{"compound": "tetragonal CeTeCl", "space_group": "P4/nmm", "method": "PBEsol+SOC", "total magnetic moment per atom [μ_B/atom]": 0.30}
{"compound": "tetragonal Ni4VSi3", "space_group": "P4/mmm", "method": "r2SCAN", "calculated Eg [eV]": 0.00}
{"compound": "tetragonal CuZrSc4", "space_group": "P4/mmm", "system": "neutral nitrogen at an interstitial site, 24-atom cell", "method": "r2SCAN", "maximum host-atom displacement [Å]": 0.208}
{"compound": "tetragonal AgAuZr2", "space_group": "I4/mmm", "method": "PBEsol", "lowest optical phonon frequency at Γ (imaginary shown as negative) [cm-1]": 95.60}
{"compound": "monoclinic InPt2Ca2", "space_group": "C2/c", "method": "r2SCAN", "electronic DOS in a window of about ±0.4 eV centered on the Fermi energy [states/eV per atom]": 0.350, "isotropic shear modulus μ (Hill approximation) [GPa]": 31.89, "VRH Young's modulus [GPa]": 84.08, "ν_VRH": 0.318, "longitudinal acoustic velocity (polycrystalline average) [km/s]": 3.732, "transverse acoustic velocity vT in polycrystalline form [km/s]": 1.927}
{"compound": "trigonal Zn3La3Mg6AsP8", "space_group": "P31m", "system": "close pair", "method": "HSE06", "a [Å]": 7.189, "unit cell dimension c [Å]": 21.51, "closest separation of the As atom pair [Å]": 4.151}
{"compound": "orthorhombic Mo2W3V3(010) surface", "space_group": "Immm", "system": "10.9 Å film", "method": "r2SCAN", "electron work function [eV]": 4.77}
{"compound": "cubic Cu4RuNb", "space_group": "F-43m", "system": "palladium incorporated on the ruthenium sublattice, 25% Pd", "method": "MVS", "electronic DOS in a window of about ±0.4 eV centered on the Fermi energy [states/eV per atom]": 0.489}
{"compound": "trigonal Zn2Cd6SSe7", "space_group": "P3m1", "system": "neutral zinc antisite on the cadmium site (site 3 of 6), 48-atom cell, from the pure elements", "method": "HSE06", "E_f [eV]": -0.22}
{"compound": "cubic Zn4P6N12Se", "space_group": "I-43m", "system": "neutral selenium antisite on the phosphorus site, 46-atom cell", "method": "r2SCAN", "net μ_spin per cell [μB]": 1, "maximum local spin moment [μB]": 0.146}
{"compound": "triclinic Zr4N3", "space_group": "P-1", "system": "phosphorus incorporated on the nitrogen sublattice (site 1 of 2), 1 in 12", "method": "SevenNet-l3i5 (machine-learned potential)", "substitutional energy [eV]": 1.78}
{"compound": "CaPdCd", "space_group": "Pnma", "system": "neutral Ca vacancy, 24-atom cell", "method": "r²SCAN+D3(BJ)", "electronic DOS in a window of about ±0.4 eV centered on the Fermi energy [states/eV per atom]": 0.378}